compound; space group; system; functional; remark; ionization potential (IP) [eV]
(112̄0) GaB₂P₂Sb surface; P3m1; thickness t = 7.2 Å; hybrid DFT (HSE06); -; 5.3
(110) CaBi₂O₄ surface; C2/m; thickness t = 13.3 Å; DFT (LDA); -; 5.9
(100) Zn₂NI surface; Pnma; thickness t = 9.5 Å; BEEF-vdW; -; 6.0
Ca₂MnI₆; P3̄1m; atomically thin sheet, 1-layer slab; rVV10; -; 6.1
Sn₂S₃; -; Sn_S× defect (3-fold site) in a sheet, simulation box of 30 atoms; HISS; doubtful; 5.7
(001) Ca₄FeO₅ surface; I4/m; thickness t = 9.4 Å; DFT (r2SCAN); doubtful: the run may have ended in a false, metastable or unconverged electronic or spin state; 1.7
(010) wurtzite-stannite Ag₂ZnGeS₄ surface; -; thickness t = 13.9 Å; DFT (PBEsol); -; 5.3
(001) TiSnS₄ surface; P2₁/c; thickness t = 12.2 Å; r2SCAN+SOC; -; 5.6
(001) SnF₃ surface; Fm3̄m; thickness t = 13.0 Å; hybrid DFT (HSE06); -; 8.4
(112̄0) KBrF₆ surface; R3̄m; thickness t = 11.5 Å; HISS+SOC; -; 9.4
AsO₂; Pnma; atomically thin sheet, 1-layer slab; r2SCAN+D4; -; 9.0
(112̄0) ordered Mg₀.₄Cd₀.₆S₀.₈Se₀.₂ surface; R3m; thickness t = 6.2 Å; MS-PBEl; -; 5.9
CdCl₂; -; atomically thin sheet; WC; -; 8.0
(001) RbHgSbSe₃ surface; P2₁/c; thickness t = 12.6 Å; HISS; -; 4.9
(100) ZrNbNO₃ surface; P2₁; thickness t = 5.0 Å; OFR2; -; 6.7
ScSbSe₂Te; Cm; atomically thin sheet, 2L; rVV10; doubtful; 4.9
(100) ordered Cs₀.₅Rb₀.₅BrF surface; I4mm; thickness t = 4.2 Å; DFT (PBEsol); -; 4.9
(112̄0) Zn₂In₂O₅ surface; R3m; thickness t = 6.9 Å; DFT (r2SCAN); -; 5.8
(100) AuAsO₄ surface; I4̄; thickness t = 12.1 Å; HSEsol+SOC; -; 9.0
MoO2Cl2; Pmc21; sheet, 1 layer; r2SCAN+rVV10; -; 8.4
Pt₃Se₄Te₂; Cm; atomically thin sheet, 1-layer slab; r2SCAN+D3(BJ)-ATM; doubtful; 5.1
MgAl2Se4; -; sheet; hybrid DFT (HSE06); -; 5.5
(100) ordered In₀.₂Al₀.₈N surface; I4̄; thickness t = 3.5 Å; DFT (r2SCAN); -; 5.9
(101) BaIn₂Te₄ surface; P4/nbm; thickness t = 13.6 Å; HSE12; -; 5.9